Calculated properties

We ran r2SCAN+rVV10 on substitutionally doped 2H-MoSe2 (P63/mmc, As on Se, site fraction 6.25%, N_As = 2.0×10²¹ cm⁻³) (layered bulk, ordered array of neutral dopants, undoped r2SCAN+rVV10 cell) (remark: not checked against measurements; rough, as the carriers share unlike valleys) and found that its mean linear lattice strain if the cell were freed is -0.299 %, its lattice strain along c if the cell were freed is -1.496 %, its lattice strain perpendicular to c if the cell were freed is 0.299 %, its linear lattice strain per dopant density is -1.48 Å³ and its computed change in the band gap from the dopants' lattice strain alone is -0.080 eV.
We ran r²SCAN on the F-43m phase of InAs with B-for-In substitution at 6.25% of the In positions (doping level 1.1×10²¹ cm⁻³) (neutral dopants in a periodic supercell, undoped r2SCAN+rVV10 lattice parameters) (remark: not checked against measurements) and found that its mean linear lattice strain if the cell were freed is -1.315 %, its linear lattice strain per dopant density is -11.83 Å³ and its computed change in the band gap from the dopants' lattice strain alone is 0.217 eV.
When InGaZnO4 (R3m) with Sc on 25% of the Ga sites (3.1×10²¹ cm⁻³) (crystal with Ga and Zn in separate layers, periodic array of neutral dopants, at the undoped r2SCAN lattice) is calculated with r²SCAN (remark: not checked against measurements), the mean linear lattice strain if the cell were freed is 0.650 %, the lattice strain along c if the cell were freed is 0.670 %, the lattice strain perpendicular to c if the cell were freed is 0.640 %, the linear lattice strain per dopant density is 2.12 Å³ and the computed change in the band gap from the dopants' lattice strain alone is -0.076 eV.
We ran r²SCAN on germanium (space group Fd-3m) with a substitutional lead concentration of 1.4×10²¹ atoms/cm³ (3.12 at.%) (host at its undoped r2SCAN lattice constants, with an ordered array of neutral impurities) and found that its mean linear lattice strain if the cell were freed is 0.693 % and its linear lattice strain per dopant density is 5.07 Å³.